Relaxed structures from a DFT study of interstitial Cu at the threading screw (c-type) dislocation in GaN (P63mc)

They can include metastable forms and reference structures, such as a clean host or a free molecule. Learned potentials proposed many of the starting structures, and made any amorphous part.

The defect in the dipole's cell (CuGa336N336, net moment 1 μB), relaxed in r2SCAN:
673
Lattice="17.5781 -19.2567 2.5678 20.6375 19.2567 -2.5087 0 0 10.3674" pbc="T T T"
N 16.967 10.52 -1.351
N 15.385 13.275 -1.429
N 23.311 10.565 -1.285
N 24.896 13.337 -1.284
N 20.145 10.537 -1.244
N 18.572 13.275 -1.22
N 21.73 13.317 -1.17
N 20.141 16.066 -0.986
N 23.303 16.092 -1.005
Ga 13.744 8.69 -0.925
Ga 26.499 8.76 -0.833
Ga 15.344 11.435 -0.821
Ga 15.336 5.944 -0.655
Ga 16.935 8.693 -0.685
Ga 24.915 11.491 -0.711
Ga 24.902 6.001 -0.611
Ga 20.129 8.709 -0.585
Ga 23.316 8.734 -0.635
Ga 18.541 11.435 -0.63
Ga 21.727 11.468 -0.593
Ga 16.96 14.151 -0.614
Ga 18.53 5.959 -0.493
Ga 21.719 5.978 -0.476
Ga 20.135 14.2 -0.484
Ga 23.322 14.225 -0.514
N 4.265 3.244 -0.267
Ga 16.943 3.21 -0.313
Ga 23.3 3.247 -0.286
Ga 18.54 16.932 -0.3
Ga 21.716 16.961 -0.252
Ga 20.127 3.223 -0.248
Ga 12.197 0.46 0.025
Ga 15.38 0.465 0.002
Ga 18.561 0.468 0.023
Ga 21.731 0.481 0.044
Ga 24.88 0.511 0.034
N 32.924 3.265 -0.016
N 7.503 3.231 0.051
N 9.266 0.39 0.234
Ga 2.652 2.289 0.209
Ga 17.005 -2.285 0.335
Ga 5.837 2.287 0.343
Ga 34.54 2.262 0.308
Ga 23.376 -2.266 0.399
Ga 13.824 -2.283 0.491
Ga 31.382 2.215 0.51
N 9.053 5.948 0.496
Ga 26.554 -2.243 0.617
N 31.238 5.974 0.557
N 10.616 8.697 0.687
Ga 24.974 -5.023 0.782
N 8.948 -3.142 0.783
N 10.74 3.212 0.806
N 29.684 3.182 0.797
Ga 32.899 5.05 0.842
N 29.658 8.735 0.791
N 7.43 -5.916 0.936
Ga 12.244 -5.019 0.922
Ga 10.635 -2.241 0.945
Ga 9.053 2.384 0.87
Ga 7.395 5.03 0.866
N 12.218 5.94 0.969
N 28.073 5.965 1.048
N 13.788 8.688 1.03
Ga 26.56 -7.796 1.071
N 31.388 -3.204 1.078
Ga 8.983 7.775 1.143
N 26.479 8.738 1.12
N 15.388 11.424 1.132
Ga 10.651 -7.76 1.167
Ga 28.135 -5.036 1.167
N 24.895 11.501 1.242
N 5.818 -3.161 1.315
N 15.365 5.914 1.302
N 24.901 5.954 1.345
N 16.959 8.677 1.269
N 23.308 8.72 1.319
N 18.557 11.442 1.322
N 16.993 14.177 1.339
Ga 29.735 -7.804 1.428
Ga 9.064 -4.978 1.377
N 34.585 -3.258 1.44
N 13.795 3.133 1.442
Ga 10.58 5.021 1.388
Ga 29.722 4.998 1.432
N 20.134 8.697 1.368
N 21.724 11.476 1.36
N 23.31 14.254 1.44
Ga 7.474 -7.757 1.528
Ga 29.69 -2.317 1.468
N 26.532 3.171 1.455
N 18.544 5.928 1.461
N 21.723 5.944 1.478
Ga 12.159 7.782 1.53
N 20.143 14.227 1.47
Ga 31.328 -5.066 1.642
N 33.073 -0.579 1.645
N 16.965 3.162 1.644
Ga 28.111 7.818 1.614
Ga 13.752 10.528 1.63
N 7.168 -0.372 1.659
N 28.249 0.386 1.721
N 20.145 3.177 1.706
N 23.329 3.185 1.667
Ga 26.518 10.577 1.749
N 18.559 16.976 1.656
N 21.721 17 1.702
Ga 5.876 -5.025 1.793
N 1.049 -0.416 1.821
N 4.177 -0.391 1.792
Ga 15.34 7.776 1.837
Ga 15.369 13.242 1.805
Ga 7.401 -2.252 1.89
N 36.118 -0.439 1.853
Ga 13.745 5.023 1.87
Ga 26.525 5.057 1.916
Ga 24.923 7.815 1.898
Ga 16.948 10.517 1.88
Ga 23.33 10.562 1.945
Ga 24.928 13.324 1.944
N 29.498 -0.379 1.99
N 12.249 0.286 1.98
N 15.41 0.392 1.958
N 18.584 0.416 1.978
N 21.77 0.425 2
N 24.974 0.416 1.995
Ga 28.21 2.319 1.984
Ga 18.537 7.786 2.005
Ga 21.731 7.802 2.027
Ga 20.141 10.537 1.99
Ga 18.555 13.263 2.017
Ga 32.972 -2.424 2.059
Ga 12.226 2.215 2.057
Ga 16.941 5.038 2.108
Ga 23.328 5.061 2.136
Ga 21.736 13.3 2.061
N 15.457 -16.01 2.247
N 18.642 -16.014 2.22
Ga 4.255 -2.278 2.179
Ga 31.443 0.158 2.22
N 2.651 2.35 2.165
Ga 20.135 5.049 2.188
Ga 20.137 16.035 2.245
Ga 23.326 16.059 2.223
N 17.014 -2.338 2.289
N 20.204 -2.326 2.276
Ga 8.809 0.343 2.306
Ga 15.374 2.285 2.326
Ga 24.943 2.315 2.34
N 34.627 2.305 2.254
N 5.819 2.38 2.292
N 13.836 -2.363 2.442
N 23.406 -2.321 2.358
N 31.739 2.04 2.376
Ga 18.554 2.297 2.416
Ga 21.743 2.308 2.431
N 17.016 -13.28 2.488
N 20.222 -13.28 2.497
N 18.612 -5.07 2.493
N 21.808 -5.063 2.539
N 13.814 -13.267 2.647
N 18.613 -10.544 2.602
N 17.012 -7.809 2.636
N 20.212 -7.805 2.618
N 15.418 -5.08 2.594
N 26.639 -2.341 2.595
Ga 34.52 0.403 2.585
Ga 37.683 0.445 2.618
Ga 2.616 0.462 2.567
Ga 5.724 0.475 2.576
N 23.43 -13.289 2.682
N 15.41 -10.543 2.688
N 21.817 -10.544 2.678
N 25.004 -5.054 2.737
Ga 17.001 -0.455 2.713
Ga 20.177 -0.446 2.723
Ga 17.054 -16.972 2.758
N 13.812 -7.814 2.81
N 23.411 -7.802 2.752
Ga 13.843 -0.461 2.761
Ga 23.366 -0.432 2.76
Ga 26.57 -0.43 2.781
N 8.97 2.269 2.826
N 7.425 5.06 2.819
N 32.852 5.073 2.8
N 25.014 -10.556 2.909
N 12.2 -10.533 2.939
N 12.232 -5.09 2.874
N 10.68 -2.423 2.905
Ga 18.619 -14.218 3.041
N 26.593 -7.814 3.026
Ga 18.613 -3.202 2.989
Ga 21.797 -3.191 3.027
Ga 4.22 3.215 2.962
Ga 33.102 3.199 3.049
Ga 15.436 -14.223 3.102
Ga 21.799 -14.22 3.135
N 10.61 -7.768 3.124
N 28.18 -5.099 3.125
Ga 15.442 -3.211 3.077
Ga 10.716 -0.537 3.111
N 9.03 7.766 3.101
Ga 17.022 -11.467 3.232
Ga 20.205 -11.464 3.232
Ga 17.027 -5.96 3.212
Ga 20.206 -5.952 3.187
Ga 24.992 -3.171 3.193
Ga 18.615 -8.711 3.258
Ga 21.796 -8.707 3.321
Ga 23.385 -5.945 3.311
N 9.011 -4.989 3.338
Ga 7.384 3.18 3.265
N 10.625 4.969 3.349
Ga 13.837 -11.458 3.396
Ga 23.383 -11.47 3.395
Ga 15.433 -8.715 3.351
N 29.78 -7.813 3.384
Ga 13.853 -5.973 3.397
Ga 12.302 -3.24 3.374
N 29.88 -2.577 3.4
N 29.567 5.019 3.42
Ga 24.968 -8.72 3.533
N 7.433 -7.751 3.485
N 12.2 7.75 3.488
Ga 12.24 -8.701 3.593
Ga 26.541 -5.972 3.6
N 31.413 -5.115 3.591
N 28.048 7.829 3.567
N 13.786 10.526 3.586
Ga 10.653 -11.462 3.736
Ga 10.656 -5.93 3.744
Ga 28.153 -3.277 3.697
Ga 8.979 5.925 3.721
N 26.479 10.583 3.702
N 5.846 -4.978 3.75
N 7.432 -2.17 3.849
N 13.79 4.982 3.827
Ga 31.253 5.917 3.766
N 15.371 7.76 3.792
N 16.961 10.532 3.833
N 15.375 13.302 3.757
Ga 9.063 -8.687 3.937
Ga 28.145 -8.722 3.857
N 27.865 2.248 3.947
N 26.435 5.049 3.872
N 24.884 7.812 3.851
Ga 10.57 8.698 3.915
N 20.136 10.549 3.942
N 23.308 10.567 3.898
N 24.893 13.337 3.898
Ga 29.743 -5.982 4.005
Ga 9.081 -3.163 3.989
N 33.022 -2.373 4.011
Ga 29.654 -0.779 3.98
N 12.239 2.173 4.001
Ga 10.563 3.136 3.998
N 18.545 7.777 3.957
N 21.716 7.795 3.979
Ga 29.697 8.728 4.018
N 18.548 13.308 3.97
N 21.722 13.325 4.015
N 4.259 -2.231 4.134
N 16.957 5.009 4.061
N 20.126 5.026 4.141
N 23.286 5.041 4.089
Ga 7.478 -5.925 4.164
N 31.38 0.002 4.181
Ga 31.173 1.86 4.189
Ga 12.149 5.93 4.196
N 20.118 16.085 4.201
N 23.294 16.097 4.179
Ga 31.379 -3.32 4.331
N 15.374 2.243 4.279
N 24.812 2.27 4.287
Ga 28.055 6.028 4.258
Ga 13.744 8.697 4.258
Ga 26.498 8.757 4.346
N 18.542 2.261 4.368
N 21.697 2.271 4.382
Ga 29.346 3.355 4.403
Ga 15.34 11.454 4.362
Ga 5.898 -3.173 4.541
N 2.651 0.503 4.52
N 5.853 0.537 4.508
N 34.494 0.456 4.546
Ga 15.335 5.948 4.528
Ga 16.932 8.702 4.498
Ga 23.313 8.736 4.548
Ga 24.914 11.49 4.471
N 37.682 0.489 4.573
Ga 24.891 6.002 4.576
Ga 20.124 8.717 4.598
Ga 18.531 11.456 4.553
Ga 21.723 11.474 4.59
Ga 16.931 14.209 4.569
N 17.077 -16.924 4.714
Ga 34.553 -3.282 4.687
N 13.773 -0.512 4.716
N 16.971 -0.494 4.667
N 20.15 -0.486 4.676
N 23.305 -0.483 4.713
N 26.397 -0.483 4.743
Ga 13.736 3.197 4.665
Ga 26.399 3.257 4.687
Ga 18.527 5.963 4.69
Ga 21.712 5.981 4.707
Ga 20.124 14.215 4.7
Ga 23.317 14.228 4.669
N 18.595 -3.229 4.944
Ga 7.508 -0.404 4.899
N 4.257 3.242 4.919
Ga 16.939 3.211 4.87
Ga 20.119 3.224 4.934
Ga 23.278 3.244 4.894
Ga 18.515 16.964 4.886
Ga 21.704 16.968 4.932
N 18.616 -14.171 4.996
N 15.39 -3.235 5.033
N 21.799 -3.225 4.983
Ga 32.943 -0.603 4.963
Ga 4.261 -0.448 5.027
Ga 28.022 0.498 4.975
N 15.419 -14.18 5.062
N 21.808 -14.164 5.088
N 20.209 -5.964 5.141
Ga 1.062 -0.462 5.05
Ga 36.093 -0.485 5.076
N 10.464 -0.407 5.09
N 32.814 3.163 5.06
N 17.008 -11.437 5.186
N 20.211 -11.434 5.185
N 18.609 -8.702 5.211
N 17.003 -5.968 5.166
N 25.009 -3.22 5.154
Ga 12.195 0.46 5.208
Ga 15.379 0.465 5.186
Ga 18.559 0.468 5.206
Ga 21.726 0.48 5.227
Ga 24.87 0.509 5.221
N 7.499 3.23 5.235
N 23.411 -11.448 5.35
N 15.403 -8.704 5.305
N 21.814 -8.703 5.275
N 23.416 -5.964 5.268
N 12.165 -3.207 5.338
N 13.803 -11.442 5.353
N 13.793 -5.966 5.353
N 9.263 0.388 5.418
Ga 2.642 2.288 5.395
Ga 15.518 -16.065 5.498
Ga 18.643 -16.048 5.454
N 12.194 -8.708 5.55
N 25.013 -8.719 5.489
Ga 17.003 -2.286 5.519
Ga 20.189 -2.281 5.504
Ga 34.444 2.25 5.502
Ga 5.832 2.286 5.527
N 26.615 -5.958 5.558
Ga 23.375 -2.268 5.582
Ga 17.023 -13.298 5.716
Ga 20.202 -13.292 5.727
N 10.597 -11.484 5.695
N 10.59 -5.934 5.704
Ga 18.608 -5.036 5.723
N 28.24 -3.162 5.659
Ga 13.823 -2.284 5.675
N 9.051 5.949 5.68
N 31.18 5.975 5.732
Ga 18.61 -10.542 5.833
N 28.195 -8.729 5.815
Ga 20.204 -7.787 5.848
Ga 15.424 -5.04 5.825
Ga 21.794 -5.031 5.769
Ga 26.552 -2.238 5.804
Ga 13.84 -13.301 5.875
Ga 23.381 -13.301 5.909
Ga 15.425 -10.546 5.918
Ga 21.794 -10.542 5.908
N 9.018 -8.696 5.894
Ga 17.018 -7.791 5.867
N 10.616 8.701 5.87
Ga 13.83 -7.794 6.039
Ga 23.388 -7.787 5.982
N 29.787 -5.954 5.963
Ga 24.975 -5.02 5.967
N 8.947 -3.144 5.967
N 10.737 3.212 5.989
Ga 7.393 5.031 6.049
Ga 32.851 5.022 6.025
N 29.645 8.75 5.975
Ga 24.978 -10.554 6.138
N 7.429 -5.92 6.119
Ga 12.243 -5.022 6.106
Ga 10.634 -2.243 6.129
Ga 9.05 2.383 6.053
Ga 12.233 -10.552 6.163
Cu 31.075 2.942 6.192
N 12.216 5.942 6.152
N 27.966 6.078 6.211
N 13.786 8.693 6.213
Ga 26.565 -7.785 6.256
N 31.362 -3.148 6.271
N 29.21 3.44 6.285
Ga 8.983 7.777 6.326
N 26.443 8.78 6.299
N 15.385 11.435 6.314
Ga 10.65 -7.767 6.35
Ga 28.149 -4.999 6.354
N 24.882 11.517 6.425
N 5.815 -3.162 6.499
N 15.362 5.917 6.485
N 24.861 5.978 6.529
N 16.955 8.683 6.451
N 23.293 8.732 6.501
N 18.55 11.453 6.504
N 21.717 11.483 6.543
N 16.983 14.204 6.519
Ga 29.736 -7.79 6.611
Ga 9.063 -4.981 6.561
N 34.519 -3.167 6.642
N 13.792 3.134 6.626
N 26.362 3.199 6.637
Ga 10.579 5.021 6.571
N 18.536 5.932 6.644
N 20.126 8.704 6.55
N 23.306 14.259 6.623
Ga 7.474 -7.762 6.71
Ga 29.735 -2.168 6.692
Ga 29.595 5.224 6.725
N 21.705 5.952 6.66
Ga 12.158 7.783 6.713
N 20.139 14.234 6.652
Ga 31.322 -5.026 6.822
N 7.163 -0.373 6.842
N 16.957 3.163 6.827
N 23.274 3.192 6.85
Ga 28.067 7.889 6.809
Ga 13.751 10.532 6.813
N 18.563 16.992 6.838
N 32.83 -0.325 6.939
N 28.218 0.406 6.93
N 20.124 3.18 6.889
Ga 26.503 10.604 6.936
N 21.723 17.004 6.885
Ga 5.874 -5.026 6.976
N 1.026 -0.407 7.005
N 4.167 -0.389 6.976
N 36.063 -0.401 7.034
Ga 15.338 7.779 7.02
Ga 15.367 13.252 6.986
Ga 7.398 -2.253 7.074
N 15.408 0.392 7.141
Ga 13.743 5.024 7.053
Ga 26.478 5.083 7.096
Ga 24.905 7.832 7.083
Ga 16.944 10.523 7.063
Ga 23.322 10.57 7.129
Ga 24.923 13.334 7.129
Ga 32.892 -2.27 7.246
N 29.551 -0.208 7.214
N 12.247 0.286 7.164
N 18.579 0.416 7.162
N 21.761 0.425 7.185
N 24.958 0.422 7.185
Ga 12.224 2.216 7.24
Ga 27.971 2.324 7.223
Ga 18.533 7.789 7.188
Ga 21.722 7.808 7.211
Ga 20.135 10.543 7.172
Ga 18.549 13.274 7.196
Ga 21.732 13.304 7.244
N 2.627 2.353 7.35
Ga 16.936 5.039 7.291
Ga 23.305 5.067 7.319
N 18.622 -16.021 7.41
Ga 4.25 -2.277 7.362
Ga 20.125 5.051 7.372
Ga 20.137 16.039 7.428
Ga 23.326 16.062 7.407
N 15.409 -16.038 7.454
N 17.012 -2.339 7.473
N 20.202 -2.328 7.46
N 23.404 -2.324 7.541
Ga 8.805 0.341 7.489
Ga 15.369 2.285 7.51
Ga 24.863 2.32 7.544
N 5.809 2.379 7.475
N 34.426 2.386 7.465
N 13.835 -2.363 7.626
Ga 18.543 2.297 7.6
Ga 21.713 2.308 7.617
N 16.999 -13.289 7.671
N 20.214 -13.283 7.681
N 18.61 -5.073 7.676
N 21.808 -5.065 7.723
Ga 31.318 0.706 7.715
N 13.774 -13.295 7.832
N 18.607 -10.549 7.786
N 17.009 -7.814 7.819
N 20.211 -7.808 7.801
N 15.417 -5.082 7.778
N 26.635 -2.342 7.783
Ga 2.603 0.463 7.751
Ga 5.719 0.474 7.759
Ga 34.473 0.472 7.768
Ga 37.656 0.456 7.806
N 23.427 -13.289 7.866
N 15.399 -10.554 7.872
N 21.815 -10.546 7.862
N 23.411 -7.802 7.936
N 25.005 -5.053 7.922
Ga 13.841 -0.461 7.944
Ga 16.998 -0.456 7.896
Ga 20.172 -0.449 7.907
Ga 23.357 -0.437 7.943
Ga 17.027 -16.98 7.951
N 13.81 -7.816 7.992
Ga 26.56 -0.436 7.968
N 8.965 2.266 8.008
N 7.422 5.058 8.002
N 32.85 5.136 7.988
N 25.015 -10.552 8.093
N 12.193 -10.534 8.119
N 12.233 -5.09 8.057
N 10.68 -2.422 8.089
N 31.156 2.579 8.074
Ga 4.208 3.213 8.144
Ga 18.609 -14.221 8.224
N 26.599 -7.802 8.211
Ga 18.611 -3.204 8.173
Ga 21.796 -3.194 8.21
Ga 15.414 -14.234 8.285
Ga 21.795 -14.22 8.318
N 10.609 -7.765 8.307
N 28.199 -5.064 8.31
Ga 15.441 -3.212 8.261
Ga 10.715 -0.536 8.294
N 9.028 7.762 8.284
Ga 17.015 -11.473 8.416
Ga 20.202 -11.466 8.416
Ga 18.613 -8.714 8.441
Ga 17.026 -5.963 8.395
Ga 20.206 -5.954 8.371
Ga 24.992 -3.173 8.38
Ga 7.38 3.178 8.447
Ga 32.902 3.267 8.418
Ga 15.429 -8.721 8.533
Ga 21.795 -8.708 8.504
Ga 23.387 -5.945 8.495
N 9.012 -4.987 8.521
N 10.625 4.966 8.533
Ga 13.824 -11.469 8.581
Ga 23.383 -11.469 8.579
N 29.781 -7.803 8.567
Ga 13.853 -5.974 8.58
Ga 12.302 -3.239 8.558
N 29.917 -2.448 8.636
N 29.602 5.149 8.65
Ga 24.972 -8.714 8.715
N 7.428 -7.743 8.668
N 12.2 7.746 8.671
Ga 12.239 -8.699 8.775
Ga 26.555 -5.955 8.778
N 31.411 -5.088 8.771
N 28.045 7.845 8.763
N 13.787 10.516 8.769
Ga 10.646 -11.446 8.911
Ga 10.656 -5.927 8.928
N 5.844 -4.974 8.934
Ga 28.189 -3.231 8.864
Ga 8.978 5.922 8.904
N 26.478 10.589 8.889
Ga 28.147 -8.717 9.04
N 7.433 -2.169 9.032
N 13.791 4.98 9.011
Ga 31.297 5.99 8.966
N 15.372 7.756 8.976
N 24.885 7.816 9.037
Ga 9.061 -8.675 9.121
N 27.94 2.297 9.141
N 26.452 5.067 9.052
N 18.548 7.772 9.141
Ga 10.569 8.693 9.098
Ga 29.747 -5.971 9.189
Ga 9.082 -3.161 9.171
N 33.012 -2.299 9.178
N 12.239 2.172 9.184
Ga 10.563 3.134 9.182
Ga 29.598 3.294 9.194
N 16.96 5.007 9.245
N 21.72 7.791 9.163
Ga 29.698 8.743 9.202
Ga 7.477 -5.919 9.347
N 4.261 -2.23 9.317
Ga 29.762 -0.638 9.26
N 20.131 5.024 9.325
N 23.295 5.042 9.272
Ga 12.149 5.927 9.38
Ga 31.395 -3.3 9.513
N 15.376 2.243 9.464
N 24.857 2.29 9.494
Ga 28.071 6.035 9.469
N 18.548 2.261 9.554
N 21.713 2.274 9.57
Ga 5.899 -3.171 9.725
N 31.385 0.413 9.744
N 2.661 0.504 9.702
N 5.858 0.537 9.691
N 34.556 0.503 9.712
N 37.702 0.495 9.757
Ga 13.737 3.196 9.849
N 17.013 -16.912 9.904
Ga 34.549 -3.256 9.857
N 13.775 -0.511 9.9
N 16.973 -0.493 9.851
N 20.154 -0.484 9.86
N 23.312 -0.479 9.896
N 26.407 -0.481 9.923
Ga 26.472 3.277 9.872
N 18.597 -3.227 10.128
Ga 32.982 -0.549 10.085
Ga 7.511 -0.403 10.082
Ga 28.016 0.531 10.135
N 15.408 -14.163 10.238
N 18.608 -14.17 10.178
N 15.391 -3.232 10.217
N 21.8 -3.224 10.167
Ga 1.074 -0.462 10.234
Ga 4.268 -0.448 10.21
N 21.803 -14.166 10.271
N 17.005 -5.965 10.349
N 20.21 -5.964 10.325
N 25.008 -3.221 10.34
Ga 36.115 -0.478 10.264
N 10.466 -0.406 10.273
N 17.008 -11.436 10.37
N 20.209 -11.436 10.369
N 18.61 -8.701 10.394
N 23.409 -11.451 10.532
N 13.807 -11.42 10.534
N 15.406 -8.697 10.487
N 21.813 -8.705 10.458
N 13.796 -5.959 10.536
N 23.414 -5.966 10.451
N 12.167 -3.205 10.521
Ga 18.611 -16.047 10.635
Ga 15.426 -16.049 10.664
N 12.199 -8.69 10.732
N 25.01 -8.724 10.671
N 26.606 -5.973 10.736
Ga 20.19 -2.28 10.688
N 28.22 -3.212 10.819
Ga 17.018 -13.298 10.9
Ga 20.198 -13.294 10.91
N 10.604 -11.434 10.87
N 10.591 -5.928 10.887
Ga 18.61 -5.035 10.906
Ga 18.61 -10.542 11.016
N 28.193 -8.736 10.998
Ga 17.021 -7.788 11.05
Ga 20.204 -7.787 11.031
Ga 15.426 -5.037 11.008
Ga 21.795 -5.03 10.952
Ga 13.847 -13.278 11.056
Ga 23.378 -13.303 11.092
Ga 15.43 -10.537 11.101
Ga 21.793 -10.543 11.091
N 9.017 -8.683 11.077
N 29.786 -5.971 11.146
Ga 13.835 -7.785 11.223
Ga 23.387 -7.789 11.165
Ga 24.976 -10.559 11.321
Ga 12.243 -10.528 11.348
